First-principles data

formula & space group & case & theory & computed direct band gap [eV] \\
\hline
LiNaO6Ta2 & R3, rhombohedral & - & HSE06@PBE & 5.192 \\
SiCO4 & C2 & at 7.5 GPa & PBE0@PBE & 7.717 \\